Computed values

[DFT-r2SCAN] SnSi₅C₂Ge₄ [P1, #1], neutral silicon-site vacancy (site 3 of 5), 24 atoms per supercell: density of states within about 0.4 eV of the Fermi level = 0.152 states/eV per atom
[DFT-r2SCAN] HfNiSi₂ [P4/nmm, #129], zinc-on-nickel substitution, 1 in every 8 substituted: density of states within about 0.4 eV of the Fermi level = 0.528 states/eV per atom